Simulation summary

monoclinic Ag2CuCoO4 [No. 10] by r2SCAN+U -> ρ 7.40 g/cm³, formation energy ΔEcp relative to the most competing phases 1 meV atom⁻¹
triclinic Ba12Ru3MoO28 [No. 1] by r2SCAN -> ρ 5.77 g/cm³, formation energy ΔEcp relative to the most competing phases 139 meV atom⁻¹, atomisation energy per atom 5.05 eV/atom
trigonal Ge2Te3 [No. 162] by r2SCAN -> ρ 5.69 g/cm³, formation energy ΔEcp relative to the most competing phases 25 meV atom⁻¹, atomisation energy per atom 2.95 eV/atom, density of states at the Fermi level 0.42 per eV per atom
trigonal Sc2Hf3N4 [No. 164] by PBEsol -> ρ 10.04 g/cm³, formation energy ΔEcp relative to the most competing phases 16 meV atom⁻¹, density of states at the Fermi level 0.44 per eV per atom
tetragonal TaNi2Ru [No. 123] by r2SCAN -> ρ 12.87 g/cm³, formation energy ΔEcp relative to the most competing phases -5 meV atom⁻¹, atomisation energy per atom 6.21 eV/atom, density of states at the Fermi level 0.64 per eV per atom
monoclinic Ge3Se4 [No. 12] by r2SCAN+rVV10 -> ρ 5.59 g/cm³, formation energy ΔEcp relative to the most competing phases 105 meV atom⁻¹, atomisation energy per atom 3.44 eV/atom, density of states at the Fermi level 0.32 per eV per atom
Ca2NiWO6 [P21/c] by r2SCAN -> ρ 6.09 g/cm³, formation energy ΔEcp relative to the most competing phases -4 meV atom⁻¹, atomisation energy per atom 6.02 eV/atom
orthorhombic ordered Ba0.75Sr0.25SnO3 [No. 47] by r2SCAN -> ρ 6.94 g/cm³, formation energy ΔEcp relative to the most competing phases 10 meV atom⁻¹, atomisation energy per atom 5.18 eV/atom